{"compound": "Tl2V3O8", "space_group": "P4bm", "method": "r2SCAN+U", "E_form [eV per atom]": -2.12}
{"compound": "InNb3O9", "space_group": "#4", "method": "PBEsol", "E_form [eV per atom]": -2.47}
{"compound": "Sm6RuO12", "space_group": "#148", "method": "r2SCAN", "E_form [eV per atom]": -3.18}
{"compound": "VAlB4", "space_group": "#71", "method": "r2SCAN", "E_form [eV per atom]": -0.40}
{"compound": "Cs3SbS3", "space_group": "#198", "method": "r2SCAN+rVV10", "E_form [eV per atom]": -1.19}
{"compound": "Bi2Si2O7", "space_group": "C2/m", "method": "r2SCANh", "E_form [eV per atom]": -2.24}
{"compound": "alpha-quartz-type BeF2", "method": "r2SCAN0", "E_form [eV per atom]": -3.60, "observed": "formation enthalpy -1026.8 kJ/mol (quartz type, 298 K)"}
{"compound": "Li2TiO3", "space_group": "#12", "method": "r2SCAN", "E_form [eV per atom]": -2.87, "observed": "Li2TiO3 (C2/c): formation enthalpy -1670.7 kJ/mol (298.15 K)"}
{"compound": "Ti5As3", "space_group": "#62", "method": "r2SCAN", "E_form [eV per atom]": -0.98}
{"compound": "Cr3Rh7", "space_group": "#38", "method": "r2SCAN", "E_form [eV per atom]": -0.10}
{"compound": "DyFe2Al", "space_group": "P-3m1", "method": "r2SCAN", "E_form [eV per atom]": -0.19}
{"compound": "γ-Fe2WO6", "method": "r2SCAN+U", "E_form [eV per atom]": -1.91}
{"compound": "Y4Ni2InSi4", "space_group": "C2/m", "method": "r2SCAN", "E_form [eV per atom]": -0.85}
{"compound": "Fe3Ni4H", "space_group": "#139", "method": "r2SCAN", "E_form [eV per atom]": -0.05}
{"compound": "defect chalcopyrite ZnGa2Te4", "method": "r2SCANh", "E_form [eV per atom]": -0.51}
{"compound": "La3Al2", "space_group": "#136", "method": "r2SCAN", "E_form [eV per atom]": -0.33}
{"compound": "Y2Ir9B6", "space_group": "#191", "method": "r2SCAN", "E_form [eV per atom]": -0.66}
{"compound": "Y5Ni2Al3", "space_group": "Cmcm", "method": "r2SCAN", "E_form [eV per atom]": -0.45}
{"compound": "Tm3MgRh4", "space_group": "#166", "method": "r2SCAN", "E_form [eV per atom]": -0.94}
{"compound": "BiInTe", "space_group": "#55", "method": "r2SCAN+rVV10", "E_form [eV per atom]": -0.31}
{"compound": "LaMgCu", "space_group": "P-62m", "method": "r2SCAN", "E_form [eV per atom]": -0.16}
{"compound": "Ni7Si", "space_group": "#225", "method": "r2SCAN", "E_form [eV per atom]": -0.20}
{"compound": "Ra5Ta4O15", "space_group": "#164", "method": "r2SCAN", "E_form [eV per atom]": -3.22}
{"compound": "Cu2BeSnTe4", "space_group": "I-4", "method": "r2SCAN+rVV10", "E_form [eV per atom]": -0.23}
{"compound": "Mg3WO6", "space_group": "#148", "method": "r2SCAN+U", "E_form [eV per atom]": -2.75}
{"compound": "ErAsSe", "space_group": "Pnma", "method": "r2SCAN+rVV10", "E_form [eV per atom]": -1.68}
{"compound": "La4SnBi2", "space_group": "#122", "method": "PBEsol", "E_form [eV per atom]": -0.90}
{"compound": "Pd2NbAl", "space_group": "Fm-3m", "method": "r2SCAN", "E_form [eV per atom]": -0.49}
{"compound": "MnIr6Ga5", "space_group": "#71", "method": "r2SCAN", "E_form [eV per atom]": -0.48}
{"compound": "V6RhCu", "space_group": "#200", "method": "r2SCAN", "E_form [eV per atom]": -0.17}
{"compound": "Na6GaGe2", "space_group": "#12", "method": "r2SCAN+rVV10", "E_form [eV per atom]": 0.00}
{"compound": "Ti5Nb3", "space_group": "#25", "method": "r2SCAN", "E_form [eV per atom]": 0.05}